## Hf3SnO8 (space group P1), (11-1) surface
r2SCAN+rVV10 results
surface formation energy: 1.60 J/m2

## PtZnGe (space group Pnma)
r2SCAN meta-GGA results
blueshift of the highest-frequency Raman-active mode under 1% linear compression: 13.8 cm^-1

## Ta₂W₅ (space group I4/mmm)
r2SCAN meta-GGA results
magnetization M: 0.00 μB per atom

## ordered In₀.₇₅Al₀.₂₅P (space group I4̄2m)
HSEsol results
clamped-ion dielectric permittivity ε(∞): 8.62
lowest zone-center optical phonon frequency: 79 cm^-1
highest Γ-point phonon frequency including LO–TO splitting: 447 cm^-1

## ZnBeTe2 (space group P-4m2)
HSE06 hybrid DFT results
theoretical min. direct gap: 2.79 eV

## Y₅Se₇ (space group C2/m)
r2SCAN+rVV10 results
elastic shear modulus: 35 GPa
Young's modulus: 91 GPa

## BaAg₄Se₃ (space group Cmcm)
HSE06 hybrid DFT results
theoretical bandgap energy: 0.81 eV

## Fe₁₇O₁₈ (space group P1̄)
r2SCAN+U results
cell volume per atom: 10.3 A^3/atom

## V3GaC2 (space group P63/mmc)
r2SCAN with the coupling to phonons results
Sommerfeld coefficient γ (r2SCAN, SOC-corrected where applicable): 11.64 mJ/(mol K²)

## SrPrCo₄P₄ (space group P4/mmm)
r2SCAN meta-GGA results
remark: 4f moments left out; the magnetic order is undecided
magnetization M: 0.00 μB per atom

## Mn₂CrSbO₆ (space group P2₁/c), (001) surface
r2SCAN meta-GGA results
surface formation energy: 1.35 J/m2

## LiMnVF6 (space group P321)
r2SCAN+U, with PBEsol+U's ε∞ results
highest Γ-point phonon frequency including LO–TO splitting: 613 cm^-1

## NiPdTeO₆ (space group P4₂nm)
HSE06 hybrid DFT results
HSE06 frequency of the most intense IR mode: 554 cm^-1
IR intensity of the strongest mode (HSE06): 2288 km/mol per formula unit
volume-normalised total infrared band strength at the HSE06 level: 77.69 km/mol per Å³
fraction of the total IR intensity in the strongest line (HSE06): 31 %
HSE06 maximum zone-center phonon frequency without the non-analytical term correction: 788 cm^-1

## LiCrGeO4 (space group Imma), temperature: 300, mass of: Li, mass: 65.0
Boltzmann equation in r2SCAN, with Li's mass set to 65 results
mean relative phonon linewidth at 300 K (BTE, r2SCAN, one element's mass changed): 0.90 %
coherence fraction κC/(κP + κC) at 300 K from r2SCAN BTE calculations with one element's mass modified: 2.00 %
relative weight of four-phonon processes in the scattering of heat-conducting phonons at 300 K after changing the mass of one atomic species (r2SCAN Boltzmann transport): 5.0 %
Λ50 at 300 K (phonon BTE, r2SCAN, mass of one element changed): 93.0 nm

## gamma-copper molybdate (space group P1̄)
r2SCAN+U results
elastic shear modulus: 40 GPa
Young's modulus: 104 GPa

## In₂V₂O₇ (space group C2/m), (010) surface
r2SCAN meta-GGA results
ionisation energy: 5.08 eV

## BeGeAsP (space group Cc), (110) surface
r2SCAN meta-GGA results
surface formation energy: 1.06 J/m2

## CaCu2O3 (space group Cmmm), temperature: 300, mass of: Ca, mass: 87.6
Boltzmann equation in r2SCAN+U, with Ca's mass set to 87.6 results
remark: without scattering by spins
lattice thermal conductivity along the b axis at 300 K (BTE, r2SCAN+U) with the atomic mass of one element modified: 4.74 W/m-K
phonon thermal conductivity in the c direction at 300 K from the BTE with r2SCAN+U force constants and an artificial mass for one element: 3.92 W/m-K

## MoRu₇ (space group P6̄m2)
r2SCAN meta-GGA results
line resistivity at 8 nm linewidth and 300 K (square cross-section, r2SCAN with any spin-orbit coupling correction): 17.6 μΩ-cm
Drude momentum relaxation time of electrons at 300 K in r2SCAN, with any spin-orbit coupling correction included: 9.8 fs
phonon contribution to the resistivity at 77 K from Ziman's formula with the r2SCAN functional and any spin-orbit coupling (SOC) correction: 1.40 μΩ-cm
plasma frequency ωp (r²SCAN, with any spin-orbit correction): 6.19 eV
r2SCAN phonon-limited temperature coefficient of resistivity α at 300 K with any correction for spin-orbit coupling: 0.381 % per K
maximum-to-minimum directional resistivity ratio: 1.26

## 2H-WTe2 (space group P63/mmc)
HSE06 hybrid DFT results
theoretical min. direct gap: 1.47 eV

## Ca2LaRh (space group Cmcm), (041) surface
r2SCAN meta-GGA results
E_vac − EF: 2.72 eV

## Li₃Ti₄O₈ (space group R3̄m)
r2SCAN meta-GGA results
bulk elastic modulus: 129 GPa

## NiCu₂Zn (space group P4/mmm)
r2SCAN meta-GGA results
formation enthalpy: -0.12 eV atom⁻¹

## TiNi₄P₂ (space group P4₂/mnm)
r2SCAN meta-GGA results
orientationally averaged coefficient of linear thermal expansion αL at 300 K from fully quasiharmonic r²SCAN calculations: 11.8 ppm/°C
absolute ratio of negative- to positive-Grüneisen mode contributions to thermal expansion at 300 K, calculated with r²SCAN: 0.00 %